DFT results

When trigonal MnCr<sub>2</sub>O<sub>8</sub> (P-3, #147) is calculated with derived from the RPA on the spins' coupling (on r²SCAN+U's orbitals) (remark: too small to rank the orders), the energy gain of the best antiparallel spin arrangement over parallel alignment in the random phase approximation is 0.0 meV per magnetic atom.